In the lab, undoped WO3 (P21/c) shows a band gap of 2.7 eV (indirect). LDA gives Zr replacing W in WO₃ (space group P-42₁m, tetragonal) (1 in 8) a calculated largest gap near EF of 1.522 eV and a calculated energy gap between occupied and unoccupied states of 0.000 eV.